Computed values

CdOsF6 (space group R-3) was studied in hybrid DFT (HSE06) (remark: doubtful: differences from other cells or methods may come from unequal k-meshes, smearings or other settings), where its maximum spin magnetic moment on a single atom equals 1.700 Bohr magnetons.

Within PET-OMat-S (machine-learned potential), HfZn2Ga2 (space group Cmcm) (remark: without LO-TO splitting) is found to have a maximum zone-center phonon frequency (no LO-TO splitting) of 209 1/cm.

Within DFT (PBEsol), neutral N_i in CrTi2NbN4 (space group R3m) (32-atom cell) (remark: doubtful) is found to have a total spin moment m_s of the cell of 7.109 Bohr magnetons.

a NiCu2Zn3(10-10) slab (space group P-3m1) (10.6 Å film) was studied in hybrid DFT (HSE06) (remark: doubtful), where its D(E) averaged from about 0.2 eV below to about 0.2 eV above E_F equals 0.291 states/eV per atom.

Ge9Si7 (space group R3m) was studied in DFT (r2SCAN), where its a-axis length equals 3.935 Å and its unit-cell parameter c equals 77.08 Å.

B substituting for Ge in clinopyroxene MgGeO3 (space group C2/c) (1 in 8) was studied in optB86b-vdW, where its total spin moment m_s of the cell equals 1 Bohr magnetons and its maximum spin magnetic moment on a single atom equals 0.579 Bohr magnetons.

Within optB88-vdW, Pd substituting for Cu (site 2 of 5) in Co3Ni2Cu5 (space group P3m1) (20% Pd) is found to have a D(E) averaged from about 0.4 eV below to about 0.4 eV above E_F of 0.798 states/eV per atom, an electron spin polarization in an energy window around E_F of -52.99 %, a total spin moment m_s of the cell of 6.137 Bohr magnetons and a maximum spin magnetic moment on a single atom of 1.688 Bohr magnetons.

Within DFT (r2SCAN), neutral V_Al (next to 8 Al and 4 Ta) in TaCuAl6 (space group P4/mmm) (32-atom cell) is found to have a D(E) averaged from about 0.4 eV below to about 0.4 eV above E_F of 0.475 states/eV per atom.